When Cd2HgSSe2(100) (#119) (8.5 Å slab) is calculated with PBEsol+D3, the surface energy σ is 0.49 J m-2.